Computed values

When a free-standing rutile (P42/mnm) TiO2(101) slab with 6 cation layers (at -2% biaxial strain, bare) is calculated with r2SCAN+rVV10 (remark: not checked against measurements), the surface energy (mean of both faces, relative to the equally strained crystal) is 1.50 J/m² and the magnitude of the difference between its faces' vacuum levels is 0.00 eV. We ran HSE06 on interstitial C in 3C-SiC (F-43m) (3C polytype, charge +1, spin 1/2, about D2 symmetry, nucleus: Si with 4 C at 1.87 to 1.89 Å, 7.35 Å from the atom with the most spin, mean of 4 alike) (remark: the isotropic part lacks core polarization) and found that its principal ²⁹Si hyperfine value (smallest in size) is -6.43 MHz, its principal ²⁹Si hyperfine value (middle in size) is -6.47 MHz and its principal ²⁹Si hyperfine value (largest in size) is -6.96 MHz. We ran PBEsol on halite-type AlN with lanthanum replacing 4.17% of the host cations (stress-free, one quasi-random Al46La2N48 cell) (remark: not checked against measurements) and found that its lattice constant a is 4.123 Å. When HF-mediated In–N bond scission in the InN model cluster In(OH)F(H2O)-NHIn(OH)2(H2O) in water (3 further explicit waters, etchant at 1 mol/L, a path on which the metal first binds the new group) is calculated with ωB97M-V/C-PCM//B3LYP-D4 (remark: this method missed its lab check; includes the metal's uptake of water; the metal may hold too few waters; forms with a further bridge, which can be much lower, were left out), the Gibbs energy of the reactant complex relative to the separated reactants (25 °C) is -73.9 kJ/mol, the Gibbs energy of the first transition state relative to the separated reactants (In-F forms and In-O breaks, 25 °C) is -41.9 kJ/mol, the Gibbs energy of the intermediate relative to the separated reactants (with the bond whole and a new group other than water on the metal, 25 °C) is -84.3 kJ/mol, the Gibbs energy of the second transition state relative to the separated reactants (In-N breaks and H transfer, 25 °C) is -28.4 kJ/mol and the Gibbs energy of the product complex relative to the separated reactants (25 °C) is -89.7 kJ/mol.